When an In atom (bonded to 5 O; 3.88 Å from the defect) at interstitial H (charge -1; as H on metal; nearest metals Zn at 1.6 Å, Zn at 1.7 Å, In at 3.3 Å, Zn at 3.4 Å and Zn at 3.4 Å) in amorphous InGaZnO4 of low density (5.24 g/cm³) is calculated with r²SCAN (remark: not checked against measurements; a learned potential made the glass; usually not the lowest form at this charge; without the cell's charged background, about 0.2 eV higher per unit of positive charge; with the core hole its sign may differ), the initial-state In 1s binding energy relative to the average for indium in the defect-free film is -0.02 eV and the defect-induced initial-state shift in the In 1s binding energy of the same atom is 0.17 eV.